BiBa₂SbO₆ [R3̄, no. 148]
functional: r2SCAN meta-GGA
remark: doubtful: the cell and its end members may not have kept one structure
energy of mixing from BaBiO3 and BaSbO3 in the R-3 structure: -139.8 meV/atom